1. Co2NiPdPt2 [C2/m], -0.5% biaxial strain in the (001) plane: WC calculated electronic band gap 0.00 eV
2. Cd2SSe [P4/mmm], started as Pmm2: GGA-PBEsol mean atomic volume 21.1 Å^3/atom
3. ordered LiTa0.5Nb0.5O3 [R3], +1.2% biaxial strain in the (0001) plane: PW91 calculated electronic band gap 3.51 eV
4. ordered W0.25Mo0.75S2 [P-6m2], +1% biaxial strain in the (0001) plane: PET-OMat-S+D3(BJ) (machine-learned potential) energy relative to the unstrained structure 2.867 meV per atom, direction-averaged in-plane stress σip (positive for tension) 2.580 GPa
5. CuSe3 [P4/mmm]: PBE+D4 bulk modulus B0 54 GPa
6. half-Heusler BiPdY [F-43m]: revPBE mean atomic volume 25.8 Å^3/atom
7. FeMnNi [P3m1]: PET-OMat-S (machine-learned potential) softest optical mode frequency at q = 0 (negative if unstable) 122.4 1/cm
8. ordered Ba0.5Sr0.5PbO3 [Cmmm]: revPBE (remark: doubtful: it includes the strain energy of another functional's geometry) formation enthalpy -1.51 eV/atom